When In3GaTe4 in I-42m is calculated with DFT (r2SCAN), the mass per unit volume is 5.96 g cm⁻³, the decomposition energy ΔE<sub>d</sub> (compound minus competing phases) is 101 meV per atom and the cohesive energy E<sub>c</sub> is 2.76 eV atom⁻¹.

We ran DFT (r2SCAN) on Cs2Mo9Te10 in R-3 and found that its mass per unit volume is 6.43 g cm⁻³, its decomposition energy ΔE<sub>d</sub> (compound minus competing phases) is -1 meV per atom, its cohesive energy E<sub>c</sub> is 4.09 eV atom⁻¹ and its density of states at the Fermi level is 0.21 per eV per atom.

When Mg<sub>2</sub>TaN<sub>3</sub> in Cmc2<sub>1</sub> is calculated with DFT (r2SCAN), the mass per unit volume is 5.70 g cm⁻³, the decomposition energy ΔE<sub>d</sub> (compound minus competing phases) is 53 meV per atom and the cohesive energy E<sub>c</sub> is 5.56 eV atom⁻¹.

We ran hybrid DFT (HSE06) on Ruddlesden-Popper Sr<sub>2</sub>MoO<sub>4</sub> and found that its mass per unit volume is 5.65 g cm⁻³ and its decomposition energy ΔE<sub>d</sub> (compound minus competing phases) is 2 meV per atom.

When Tl<sub>2</sub>GeTeO<sub>6</sub> in R3 is calculated with r2SCAN+rVV10, the mass per unit volume is 7.15 g cm⁻³, the decomposition energy ΔE<sub>d</sub> (compound minus competing phases) is -23 meV per atom and the cohesive energy E<sub>c</sub> is 4.17 eV atom⁻¹.

When SrPtGe<sub>3</sub> in I4mm is calculated with DFT (r2SCAN), the mass per unit volume is 8.06 g cm⁻³, the decomposition energy ΔE<sub>d</sub> (compound minus competing phases) is -26 meV per atom, the cohesive energy E<sub>c</sub> is 4.47 eV atom⁻¹ and the density of states at the Fermi level is 0.30 per eV per atom.

When corundum-type Mg4Ta2O9 in P-3c1 is calculated with r2SCAN+rVV10, the mass per unit volume is 6.25 g cm⁻³, the decomposition energy ΔE<sub>d</sub> (compound minus competing phases) is -22 meV per atom and the cohesive energy E<sub>c</sub> is 6.45 eV atom⁻¹.

When Tl<sub>2</sub>Ba<sub>3</sub>O<sub>6</sub> in I4/mmm is calculated with r2SCAN+rVV10, the mass per unit volume is 7.61 g cm⁻³, the decomposition energy ΔE<sub>d</sub> (compound minus competing phases) is 2 meV per atom and the cohesive energy E<sub>c</sub> is 4.60 eV atom⁻¹.

When Zr<sub>3</sub>TiO in Pm-3m is calculated with DFT (r2SCAN), the mass per unit volume is 6.25 g cm⁻³, the decomposition energy ΔE<sub>d</sub> (compound minus competing phases) is 77 meV per atom, the cohesive energy E<sub>c</sub> is 6.08 eV atom⁻¹ and the density of states at the Fermi level is 0.80 per eV per atom.

When FePd5As in P4/mmm is calculated with DFT (r2SCAN), the mass per unit volume is 10.27 g cm⁻³, the decomposition energy ΔE<sub>d</sub> (compound minus competing phases) is -20 meV per atom, the cohesive energy E<sub>c</sub> is 4.31 eV atom⁻¹ and the density of states at the Fermi level is 0.26 per eV per atom.

We ran DFT (r2SCAN) on chalcopyrite CuInSe2 in I-42d and found that its mass per unit volume is 5.68 g cm⁻³, its decomposition energy ΔE<sub>d</sub> (compound minus competing phases) is -35 meV per atom and its cohesive energy E<sub>c</sub> is 3.40 eV atom⁻¹. Experimentally, CuInSe2 (I-42d) has a density of 5.77 g/cm³ (chalcopyrite) and a cohesive energy of 3.239 eV per atom (heat of atomization).

We ran DFT (r2SCAN) on layered perovskite distrontium ruthenate in I4/mmm and found that its mass per unit volume is 5.88 g cm⁻³, its decomposition energy ΔE<sub>d</sub> (compound minus competing phases) is -11 meV per atom, its cohesive energy E<sub>c</sub> is 5.39 eV atom⁻¹ and its density of states at the Fermi level is 0.22 per eV per atom. As measured, Sr2RuO4 (I4/mmm) has a density of 5.911 g/cm³ (K2NiF4 type).